DFT results

We ran HISS on iridium-site rhodium (Rh_Ir) in Co₃Ir₃W₂ (P6̄m2, No. 187) (Rh doping level: 11.1%) and found that its density of electronic states g(E) within roughly 0.4 eV on either side of the Fermi level is 0.261 states/eV per atom, its spin polarization ratio near the Fermi energy is 3.46 %, its total spin magnetic moment of the cell is 15.51 Bohr magnetons and its highest spin magnetic moment among all atomic sites is 2.058 Bohr magnetons. We ran hybrid DFT (HSE06) on the neutral sulfur vacancy (V_S) (next to 1 Bi and 2 Sb) in a sheet of Bi₂Sb₂S₃Te₃ (20-atom host supercell) (remark: doubtful) and found that its theoretical largest gap near EF is 0.580 eV. When a (112̄0)-oriented Zn₂CdMgTe₄ surface (R3m, No. 160) (thickness t = 6.6 Å) is calculated with DFT (PBEsol), the conduction band minimum below the vacuum level is 3.67 eV. When Pt₂CoFe₉ (P4/mmm, No. 123) is calculated with DFT (PBEsol), the density of electronic states g(E) within roughly 0.4 eV on either side of the Fermi level is 0.828 states/eV per atom, the spin polarization ratio near the Fermi energy is -38.83 % and the highest spin magnetic moment among all atomic sites is 2.819 Bohr magnetons. When a neutral native gallium interstitial (Gaᵢ) in GaIn₄Hf₂ (P4/mbm, No. 127) (28-atom host supercell) is calculated with DFT (r2SCAN), the largest atomic shift in the host crystal is 0.322 angstrom. When GaInGe₂Te₆ (P312, No. 149) is calculated with r²SCAN+D3(BJ)-ATM, the theoretical bandgap is 0.53 eV. We ran DFT (PBEsol) on a (010) thin film of FeSr₂BaO₅ (~12 Å thick, indexed on the ordered crystal's axes) (remark: doubtful) and found that its density of electronic states g(E) within roughly 0.2 eV on either side of the Fermi level is 0.171 states/eV per atom and its spin polarization ratio near the Fermi energy is -52.31 %. We ran HSE12s on a (101̄0) thin film of Fe₂Ge (approximately 11 Å thick) and found that its net magnetic moment μ is 1.96 μ_B/atom. When neutral oxygen in an interstitial position (Oᵢ) in Cu₃Pd₇ (C2/m, No. 12) (30-atom supercell, Pd-rich conditions) is calculated with MACE-MPA-0 (machine-learned potential), the E_form is 0.89 eV. When a (010)-oriented AlGa₄P₃Sb₂ surface (Cm, No. 8) (thickness t = 4.0 Å) is calculated with DFT-LDA (remark: doubtful: it includes the strain energy of another functional's geometry), the E_surf is 0.65 J m-2. When the (110) surface of Mg5In4Al (P4/mmm) (9.0 Å film) is calculated with DFT (PBEsol), the E_surf is 0.71 J m-2. We ran DFT (r2SCAN) on a (100)-oriented MnBaP surface (P4/nmm, No. 129) (thickness t = 9.4 Å) and found that its net magnetic moment μ is 0.66 μ_B/atom. We ran PET-MAD-S 1.6 (machine-learned potential) on HfAg₂BaSe₄ (I222, No. 23) (remark: without LO-TO splitting) and found that its highest Γ-point phonon frequency is 230 cm⁻¹. When silicon-site niobium (Nb_Si) (6-fold site) in benitoite-type BaSi₄O₉ (1 in every 8 substituted) is calculated with r²SCAN+D3(BJ)-ATM, the total spin magnetic moment of the cell is 1 Bohr magnetons and the highest spin magnetic moment among all atomic sites is 0.590 Bohr magnetons. When a (010)-oriented GaMg₂Ge surface (P2₁/m, No. 11) (thickness t = 7.9 Å) is calculated with r²SCAN+SOC, the vacuum work function is 4.18 eV. When neutral hydrogen in an interstitial position (Hᵢ) in GaMnInF₆ (P312, No. 149) (27-atom host supercell) is calculated with DFT (PBEsol), the total spin magnetic moment of the cell is 14 Bohr magnetons and the highest spin magnetic moment among all atomic sites is 4.291 Bohr magnetons.